Simulation summary

undercoordinated O with one Hf neighbor near the interface of amorphous HfO<sub>2</sub> on monolayer WSe<sub>2</sub>, at a depth of 1.3 Å in amorphous HfO<sub>2</sub> from interface 1 by HISS (remark: one site in one model; the same calculation in HSE06 missed its lab check) => E(+1/-1) − E<sub>v</sub>, 1L-WSe<sub>2</sub> 0.23 eV